Simulation summary

H at an interstitial site next to Ti substituting for Hf (H(i)–Ti(Hf)) in hafnium(IV) oxide (HfO2) [Pca21] (charge -3, spin 1, about C1 symmetry, nucleus: H with 2 Hf at 1.96 to 1.97 Å and 2 O at 2.15 to 2.17 Å, part of the defect, 2.62 Å from the atom with the most spin) was studied in DD-PBE0 on HSE06 geometries (remark: the electron may be partly the host's own), where its isotropic hyperfine constant a of the ¹H nucleus equals -1.29 MHz, its ¹H anisotropic hyperfine constant b (A∥ = a + 2b) equals 4.28 MHz and its net spin within the atom's Voronoi cell equals 0.022 electrons.
Within DD-PBE0 on HSE06 geometries, H at an interstitial site next to Ca substituting for Zr (H(i)–Ca(Zr)) in m-zirconium(IV) oxide (charge 0, spin 1/2, about C1 symmetry, nucleus: H with 1 O at 0.98 Å, 1 Ca at 2.21 Å and 1 Zr at 2.45 Å, part of the defect, 3.01 Å from the atom with the most spin) (remark: this charge is never the stable one) is found to have an isotropic hyperfine constant a of the ¹H nucleus of -0.50 MHz, a ¹H anisotropic hyperfine constant b (A∥ = a + 2b) of 2.10 MHz and a net spin within the atom's Voronoi cell of 0.000 electrons.